Computed values

With PET-OMat-S (machine-learned potential), we obtain for PdAuCu2In4Sn8 [C2/m] a S-wave velocity of the polycrystalline material of 1.073 km s⁻¹ and a Debye temperature (elastic) of 123.2 K.